DFT results

amorphous InGaZnO4, O atom (bonded to 2 In and 1 Ga; 3.77 Å from the defect) (the higher in coupling of 2 such) at interstitial H (charge +1; as a hydroxyl; nearest metals Ga at 2.3 Å, In at 2.7 Å, In at 2.8 Å, Ga at 2.8 Å and In at 3.0 Å)
functional: LAK on r2SCAN geometries
remark: such values missed their lab check; a learned potential made the glass
¹⁷O C_Q: 5.47 MHz